Computed values

formula & symmetry & case & functional & remark & electron affinity [eV] \\
\hline
lithium orthoantimonate(100) surface & I4/mmm & 10.4 Å thick & PBE+D3(BJ) & - & 3.99 \\
InAlS₃ & Cm & two-dimensional structure, 1 monolayer & PBE+D3 & doubtful & 5.12 \\